Simulation summary

AlCuO₆Ti₂ (space group R3, No. 146), neutral oxygen-site vacancy (V(O)) (site 1 of 2), 40-atom supercell, referenced to the pure elements | SevenNet-0 (machine-learned potential) | formation energy: 4.89 eV
monoclinic InGaO3 (space group C2/m), (100) surface, 12.7 Å film | TPSS | electron affinity: 4.69 eV
Al₃As₂P (space group P3m1, No. 156) | HSE03 | calculated band gap: 1.88 eV
Janus SnSSe (space group P3m1), sheet, 2 layers | PBEsol+D3(BJ) (remark: doubtful) | electron affinity: 5.27 eV
SeTeW (space group P6₃mc, No. 186), sheet, 3-layer slab | PBE (remark: doubtful) | ionization potential: 5.21 eV
BaHf₂O₆Sr (space group Cmmm, No. 65), neutral hafnium-site vacancy (V(Hf)), 30-site supercell | r2SCAN | net spin moment of the cell: 4 μB | largest spin moment on one atom: 0.661 μB
AgAl₃ (space group C2/m, No. 12), (100) surface, thickness t = 4.8 Å | PBE+D3(BJ) (remark: doubtful: it includes the strain energy of another functional's geometry) | surface energy: 1.12 J/m²
AsCa₃Hg₃P₂ (space group P6̄2m, No. 189) | PBE | volume: 23.8 Å³ per atom
GaInS₃ (space group Cm, No. 8) | PBE | lattice constant a: 12.96 Å | lattice constant b: 3.848 Å | lattice constant c: 5.610 Å | density: 3.695 g/cm³ | mean distance to the nearest neighbour: 2.328 Å | β of the conventional cell: 115.6 °
In (space group I4/mmm), (110) surface, 19.5 Å film | r2SCAN | density of states within about 0.2 eV of the Fermi level: 0.496 states/eV per atom
TaC, (110) film, about 10 Å thick, with Nb for the outermost Ta | WC | density of states within about 0.2 eV of the Fermi level: 0.366 states/eV per atom
AlIn3 (space group I4/mmm) | PET-OMAD-S (machine-learned potential) (remark: doubtful: it relaxed to a cell whose proportions differ from the given one's by over 8%) | highest zone-centre vibration of the computed cell: 153.6 cm⁻¹ | energy of mixing from In and Al in the I4/mmm structure: 110.8 meV/atom
CsF₃Ti (space group Pm3̄m, No. 221) | PBEsol (remark: doubtful) | density of states within about 0.4 eV of the Fermi level: 0.541 states/eV per atom | spin polarisation near the Fermi level: 99.96 %
TiSi2-type titanium digermanide | r2SCAN | density of states within about 0.2 eV of the Fermi level: 0.333 states/eV per atom
Cs₂Se₃ (space group Cmc2₁, No. 36) | PBE0@PBE | calculated band gap: 2.29 eV
ordered BaSi₀.₅Ge₁.₅ (space group Imm2, No. 44) | PBEsol | volume: 26.7 Å³ per atom
CuAu-ordered GaP₀.₅As₀.₅ (space group P4̄m2, No. 115), neutral phosphorus-site vacancy (V(P)), 32-atom supercell, referenced to the pure elements | PBEsol | formation energy: 3.47 eV
ordered Ge₀.₅Si₀.₅O₂ (space group Cmmm, No. 65), (100) surface, thickness t = 12.3 Å | r2SCAN | electron affinity: 4.70 eV
BrIPb (space group P3m1, No. 156), sheet, 2-layer slab | LDA | cleavage energy: 0.13 J/m²
Au3Cu (space group Pm-3m), neutral Au vacancy, 32-atom cell, Au-rich | PBEsol | formation energy: 0.80 eV
Ta4NbC5 (space group R-3m), B substituting for C (site 2 of 3), 6.67% B | r2SCAN (remark: doubtful: the cell may not be fully relaxed) | mean distance from the doped site to its 6 nearest neighbours: 2.246 Å
Pd3CuSn4 (space group P-3m1), (10-10) surface, 3.6 Å film | PBE (remark: doubtful) | density of states within about 0.2 eV of the Fermi level: 0.490 states/eV per atom
ordered Mg₀.₅Zn₀.₅O (space group P3m1, No. 156), neutral magnesium-site vacancy (V(Mg)) (site 2 of 3), 36-site supercell | PBEsol (remark: doubtful: the moment doesn't fit the electron count, so bands are partly filled on this k-mesh) | net spin moment of the cell: 1.746 μB | largest spin moment on one atom: 0.294 μB
C₂MoSi (space group R3m, No. 160) | MACE-MPA-0 (machine-learned potential) | lowest optical phonon at the zone centre (negative if imaginary): 141.2 cm⁻¹
HgTiN2 (space group P3m1), (11-20) surface, 6.9 Å film | SevenNet-0 (machine-learned potential) | surface energy: 0.57 J/m²
Ba₂O₆SnZr (space group P4/mmm, No. 123), chlorine replacing oxygen (Cl(O)) (next to 1 Sn and 1 Zr), 1 of 24 replaced | r2SCAN (remark: doubtful: it includes the strain energy of another functional's geometry) | substitution energy: 4.73 eV
InGa2AlAs4 (space group P-4m2), neutral As vacancy (next to 2 Ga and 2 In), 64-atom cell | PBEsol (remark: doubtful: the moment doesn't fit the electron count, so bands are partly filled on this k-mesh) | net spin moment of the cell: 0.643 μB | largest spin moment on one atom: 0.044 μB
NiP₄Si₃ (space group I4̄2m, No. 121), indium replacing silicon (In(Si)) (site 2 of 2), 1 of 12 replaced | r2SCAN | lattice constant a: 5.176 Å | lattice constant c: 10.56 Å | mean distance from the doped site to its 4 nearest neighbours: 2.472 Å | change in volume per atom: 2.409 %
MnP-type nickel monogermanide, (100) surface, thickness t = 10.7 Å | PBEsol | work function: 4.73 eV
LaRu₃SbSi (space group P6̄m2, No. 187), (112̄0) surface, thickness t = 11.5 Å | PBE | calculated band gap: 0.00 eV
CrMo (space group Pm3̄m, No. 221) | AM05 (remark: doubtful) | calculated band gap: 0.00 eV
N₅Nb₂Ta₂Ti (space group C2/m, No. 12) | PBEsol | density of states within about 0.4 eV of the Fermi level: 0.365 states/eV per atom